Simulation summary

orthorhombic Li$_2$FrAs [Pmmn]
functional: BLYP
remark: without LO-TO splitting
maximum zone-center phonon frequency (no LO-TO splitting): 408 1/cm

tetragonal W$_2$Ta$_3$ [I4/mmm], Re-for-W substitution, 1/10 substitution
functional: TM
remark: doubtful: it includes the strain energy of another functional's geometry
substitution energy E$_{sub}$: -0.8 eV

monoclinic AuMnO$_3$(1 0 0) surface [P2$_1$/m], film 4.4 angstroms in thickness
functional: DFT (PBEsol)
remark: not the ground state
magnetization M: 0.8 μ_B/atom

ScInS2 [R-3m], Pb substituting for In, 1 in 7
functional: DFT-LDA
remark: doubtful: it includes the strain energy of another functional's geometry
substitution energy E$_{sub}$: 1.1 eV

trigonal Bi$_8$Ag$_3$CuPt$_4$ [P$\bar{3}$m1]
functional: DFT (r2SCAN)
enthalpy of formation: -0.1 eV/atom

orthorhombic Nb$_{12}$TaSb$_3$ [Pmmm]
functional: vdW-DF-cx
remark: doubtful: it includes the strain energy of another functional's geometry
enthalpy of formation: -0.2 eV/atom

Cu5Zn4In [P4/mmm]
functional: DFT (PBEsol)
calculated VBM–CBM gap: 0.0 eV

tetragonal ordered Zr$_{0.5}$Ti$_{0.5}$IrCoZn [P$\bar{4}$m2], Sc-for-Ti substitution, 1/4 substitution
functional: DFT (r2SCAN)
lattice parameter a: 4.290 Å
lattice constant c: 6.099 Å
mean dopant–neighbour distance over the 8 closest atoms: 2.649 Å
volume change per atom: 0.902 %

monoclinic SnCdPb$_6$S$_8$ [P2/m], neutral Sn self-interstitial, 32 atoms per supercell, pure elements as reference
functional: DFT (PBEsol)
formation energy: 2.1 eV

monoclinic Sr$_2$GeS$_4$ [P2$_1$/m], Pb-for-Sr substitution (site 2 of 2), 1/8 substitution
functional: PET-OMat-S+D3(BJ) (machine-learned potential)
substitution energy E$_{sub}$: 3.5 eV

hexagonal Ga$_3$CoTi$_2$ [P6$_3$/mmc]
functional: DFT-LDA
D(E) averaged from about 0.4 eV below to about 0.4 eV above E$_F$: 0.949 states/eV per atom
degree of spin polarisation around E$_F$: -0.12 %
maximum spin magnetic moment on a single atom: 0.475 μ_B

trigonal Al$_2$Cu$_3$Ag$_2$ [P3m1]
functional: DFT-LDA
remark: doubtful: the k-mesh, or the interpolation on it, may be too coarse
D(E) averaged from about 0.4 eV below to about 0.4 eV above E$_F$: 0.234 states/eV per atom

monoclinic ordered Ba$_{0.5}$Ca$_{0.5}$CO$_3$(0 1 0) surface [P2$_1$/m], film 7.8 angstroms in thickness
functional: DFT (r2SCAN)
E$_{vac}$ − E$_{CBM}$: 1.2 eV

half-Heusler TiPtGe [F-43m], Cr substituting for Ti, 25% Cr
functional: RS-DDH
remark: doubtful
calculated occupied-unoccupied gap: 0.112 eV

LaRh2B2N [I4/mmm]
functional: DFT (r2SCAN)
enthalpy of formation: -1.1 eV/atom

trigonal Sn$_2$SrGe$_2$ [P$\bar{3}$m1]
functional: DFT (PBEsol)
enthalpy of formation: -0.3 eV/atom